Computed values

With RS-DDH, we obtain for gallium at the cadmium position (Ga<sub>Cd</sub>) (site 2 of 3) in Cd<sub>3</sub>PI<sub>3</sub> (Pm, #6) (1 out of 12) a calculated largest energy gap near the Fermi level of 1.152 eV, a calculated ε(lowest unoccupied) − ε(highest occupied) of 1.025 eV, a net magnetic moment of the simulation cell (spin only) of 1 μB and a largest local spin magnetic moment μ<sub>spin</sub> of 0.244 μB.
Calculations on Ti<sub>2</sub>MoCu (Fm-3m, #225) with DFT-LDA (remark: doubtful: it includes the strain energy of another functional's geometry) yield an E<sub>f</sub> of -0.12 eV atom⁻¹.
Calculations on CaYS2 (P4/mmm) with PET-OMat-S (machine-learned potential) yield a c<sub>44</sub> of 35.57 GPa, a Poisson's ratio (Voigt–Reuss–Hill average) of 0.238, a longitudinal acoustic velocity (polycrystalline average) of 6.147 km s⁻¹, an aggregate shear-wave velocity V<sub>S</sub> of 3.605 km s⁻¹ and a Debye temperature derived from elastic moduli of 425.3 K.
With DFT (PBEsol), we obtain for a neutral Ni-on-Cr antisite in ZrCrNi4 (F-43m) (24-atom cell) (remark: not the ground state) a DOS within ~0.4 eV of E<sub>F</sub> of 1.040 states/eV per atom, a degree of spin polarisation around E<sub>F</sub> of 9.02 %, a net magnetic moment of the simulation cell (spin only) of 14.07 μB and a largest local spin magnetic moment μ<sub>spin</sub> of 3.264 μB.